| compound | symmetry | functional | result |
|---|---|---|---|
| Co2MnSe4 | Fd-3m | r2SCAN and HSE06 | strongest infrared line 231 cm-1; strongest infrared line's intensity 104 km/mol; total infrared intensity 212 km/mol; highest polar longitudinal frequency 286 cm-1 |
| CuScF5 | C2/c | r²SCAN | rms displacement at 298 K (F, a) 0.125 Å; rms displacement at 298 K (F, b) 0.123 Å; rms displacement at 298 K (F, c) 0.119 Å |